Q: What does r2SCAN give for polar o-Hf0.5Zr0.5O2 with 12.5% of the cations replaced by Y and 3.12% of the O sites left vacant as compensation (zero stress, single Hf14Zr14Y4O62 SQS, homogeneous polarization switching via Pbcm, O ions crossing the cation planes) (remark: not checked against measurements)?
A: The ferroelectric switching barrier is 175.2 meV per formula unit, the ΔE(reversed − initial), same dopant site occupancy is 22.1 meV per formula unit and the Ps along c (ΔP/2) is 71.0 μC/cm2.

Q: What does B2GP-PLYP-D3(BJ)//ωB97X-D3(BJ) give for the gas-phase dissociative electron attachment e⁻ + ZnMe2(NHMe2) → ZnMe(NHMe2)⁻ (as loosely held pieces) + CH3 (remark: not checked against measurements)?
A: The thermodynamic threshold energy at 0 K is 2.46 eV.

Task: estimate the r2SCAN result for antipolar orthorhombic (Pbca) ZrO2 with Gd on 6.25% of the cation sites and compensating vacancies on 1.56% of the O sites (clamped to the polar phase's (111) plane at -2% biaxial strain, in its own lowest orientation, one quasi-random Zr30Gd2O63 cell) (remark: not checked against measurements; the polar phase is strongly distorted).
Answer: relative energy with respect to the ferroelectric Pca2_1 film -1.0 meV per formula unit

Q: What does ωB97M-V//ωB97X-D3(BJ) give for the gas-phase dissociation Hf(OEt)4 → Hf(OEt)3 + OEt (remark: not checked against measurements; a structure keeps a stray imaginary mode)?
A: The bond dissociation energy at 0 K is 5.07 eV.

Q: What does r2SCAN give for an O atom (bonded to 1 Ga and 2 Zn; 3.47 Å from the defect) at an O vacancy holding two H (charge +2; as one H on metal and a hydroxyl; the missing O was bonded to 2 Ga and 1 Zn; nearest metals Ga at 1.7 Å, Ga at 2.1 Å, Zn at 2.2 Å, Zn at 3.3 Å and Zn at 3.5 Å) in amorphous oxide of Ga and Zn in the atomic ratio 1:1 (remark: such values missed their lab check; a learned potential made the glass)?
A: The ¹⁷O QCC (C_Q) is 5.55 MHz and the quadrupolar asymmetry parameter ηQ is 0.29.

Task: estimate the LAK on r2SCAN geometries result for an H atom (neighbours Zn at 1.63 Å (which has 3 O), Zn at 1.70 Å (3 O); nearest O at 2.42 and 2.44 Å) at interstitial H (charge 0; as H on metal; nearest metals Zn at 1.6 Å, Zn at 1.7 Å, Zn at 2.8 Å, In at 2.9 Å and Zn at 3.4 Å) in amorphous oxide of In and Zn in the atomic ratio 1:3 (remark: a learned potential made the glass; the structure isn't a minimum in HSE06; this form is never the stable one in HSE06).
Answer: s-projected atomic spin population (PAW sphere) 0.076 electrons

Q: What does r2SCAN+rVV10//rev-vdW-DF2 give for the reaction 3 Ir(EtCp)(cod)(g) + 5 SiH3N(CH3)2(g) → Ir3Si5(s) + 3 cyclo[C(CHCH3)CHCHCHCH](g) + 3 CHCCCH(g) + 17/2 C2H2(g) + 5 HCN(g) + 28 H2(g) (cod: 1,5-cyclooctadiene) (remark: this method missed its lab check, putting depositions too far uphill)?
A: The ZPE-uncorrected reaction energy (electronic energies only) is 49.63 eV, the Gibbs free energy of reaction at 200 °C and 1 bar partial pressure of each gas is 16.44 eV, the Gibbs free energy of reaction at 300 °C and 1 bar partial pressure of each gas is 10.81 eV and the Gibbs free energy of reaction at 400 °C and 1 bar partial pressure of each gas is 5.11 eV.

Q: What does r2SCAN+rVV10 give for GaMe3 adsorbed on Co(0001), with a full layer of H in fcc hollows (not dissociated, surface concentration 1.19E14 cm-2) (remark: not checked against measurements)?
A: The E_slab+ads − E_slab − E_ads,free is -0.57 eV.

Task: estimate the transition-state theory on HSE06-D3(BJ)//r2SCAN+rVV10 result for the reaction O-[C3H9Si]* + MoOCl4 → O-MoOCl3* + [C3H9Si]Cl at a full inhibitor layer of (dimethylamino)trimethylsilane (bound by SiMe3(NMe2) + H* → SiC3H9* + C2H7N; 2.8 per nm²), less one molecule per cell, on amorphous SiO2 with 4.1 OH/nm² (surface cell area 1.45 nm², p = 10 Pa) (remark: not checked against measurements; from a constrained structure, not a true saddle; one patch of a glass that a learned potential made; the slab has a lower form; with estimated vibrations).
Answer: log k (base 10, k in s⁻¹) for the surface reaction from the adsorbed state at 400 °C -3.2

Q: What does r2SCAN give for an O vacancy (charge +1; the missing O was bonded to 2 Ga and 1 Zn; nearest metals Zn at 1.8 Å, Ga at 1.9 Å, Ga at 2.3 Å, Zn at 2.8 Å and Ga at 3.4 Å) in amorphous Ga-Zn oxide (Ga:Zn = 1:2) (remark: not checked against measurements; a learned potential made the glass; it may ionize in a larger cell; this form is never the stable one in HSE06)?
A: The standard deviation of the complete electron paramagnetic resonance line shape from hyperfine coupling to indium, gallium and hydrogen nuclei is 57.2 mT, the residual In, Ga and H hyperfine-induced ESR width without the dominant nucleus (SD of the full spectrum about its centre) is 4.2 mT and the effective fraction of the ~160-atom cell over which the spin is delocalised (participation ratio) is 0.056.

Q: What does r2SCAN with HSE06 band edges give for H in an interstitial position in bixbyite La2O3 (under the most favourable growth conditions for the dopant, Δμ_H = -0.71 eV relative to the elemental phase) (remark: a lower state may be missing; not checked against measurements)?
A: The ΔEf(q = +1) with the Fermi energy at the VBM is -1.94 eV, the ΔEf(q = -1) with the Fermi energy at the VBM is 3.99 eV and the energy of defect formation with the Fermi level at the gap centre is 0.52 eV.

Q: What does optB88-vdW//rev-vdW-DF2 give for an adlayer of iPr-amd on Cu(111) (1.41 nm² cell, iPr-amd: N,N'-diisopropylacetamidinate) (remark: not checked against measurements; the surface itself rearranges; at best metastable in rev-vdW-DF2; a forced packing, past saturation)?
A: The ΔEf per adsorbate at θ = 2.8 nm⁻² (ref. CH4(g), NH3(g), H2(g)) is 8.09 eV.

Q: What does RPBE ΔSCF on r2SCAN+rVV10 geometries give for a C atom (in C4H10AlO; bonded to H, O and 2 C) of reacted AlMe2(OiPr) (split into C4H10AlO (on Co and Si) and CH3 (on Si)) on bare CoSi2(111), ending in a Si-Co-Si trilayer (coverage 0.91 per nm²) (remark: its lab check passed, but had no case like this; other products may be lower)?
A: The BE(C 1s) relative to the Fermi edge with single-line experimental calibration is 286.42 eV.

Q: What does RPBE on rescaled r2SCAN geometries give for B_i migration in hexagonal NTa (space group P-6m2) (in its equilibrium configuration B kicks out a host N atom and occupies its site) (remark: not checked against measurements; the path seems to pass a lower site, so the real barrier is higher; reaching this path from the most stable site may cost more)?
A: The diffusion barrier in the (001) plane without zero-point correction is 0.63 eV and the diffusion barrier in the (001) plane with r2SCAN zero-point correction is 0.59 eV.

Task: estimate the transition-state theory on optB88-vdW//r2SCAN+rVV10 result for H2 adsorbed on a full inhibitor layer of trimethoxy(propyl)silane (bound by Si(nPr)(OMe)3 → SiC6H15O3* + ½ H2; 1.9 per nm²) on bare ruthenium(0001) (surface cell area 1.57 nm², p = 10 Pa) (remark: r2SCAN+rVV10 missed its lab check on layers' densities and losses; the adsorbed molecule has a nearly broken bond; the reference surface relaxed to a lower form).
Answer: log10 θ_mol,eq (fractional, non-reactive) at 250 °C -8.9

Task: estimate the r2SCAN+rVV10 result for atomic F adsorbed on aminated monoclinic HfO2(001), with 3.8 bridging NH2 and 3.8 bridging OH per nm² (coverage 0.95 per nm²) (remark: the surface is metastable, as it has a lower form; a bond of the surface opens).
Answer: adsorbate charge state from Bader charge analysis (net charge, electron gain negative) -0.78 e, vacuum level shift upon adsorption -0.26 eV and size of the Hirshfeld-partitioned spin moment on the adsorbed species 0.00 Bohr magnetons